Calculations on In₃₁RuTe₁₆S₃₂ (Cm, no. 8) with r2SCAN+rVV10 yield an incompressibility of 20 GPa.
With r²SCAN, we obtain for BiNiO₃ (P2₁/c, no. 14) an incompressibility of 148 GPa.